Calculated properties

When Pa₃Be₂Si₄ (C2/m) is calculated with r2SCAN meta-GGA, the ΔEf is -0.53 eV per atom.
When CuPd₂F₆ (P4₂/mnm) is calculated with r2SCAN meta-GGA, the CBM effective mass is 3.50 m₀.